* LiAlSi2O6 in C2/c, at 300 K: r2SCAN meta-GGA κ_lat (a axis) 3.8 W/m·K, κL along b 3.9 W/m·K, c-axis phonon thermal conductivity kph 6.4 W/m·K [experiment: thermal conductivity 5.65 W/(m K) (spodumene, 298 K, natural)]
* TlAgThSe3 in Cmcm, orthorhombic, for T = 300 K: r²SCAN+rVV10 lattice component of thermal conductivity (κl) 0.57 W/m·K, κ_lat without phonon-isotope scattering 0.57 W/m·K, κL at 100 nm grain size 0.52 W/m·K, lattice thermal diffusivity αL 0.39 mm²/s, CV/V 1.45 MJ/(m³ K), mode-heat-capacity-weighted average anharmonic linewidth as a percentage of frequency 4.6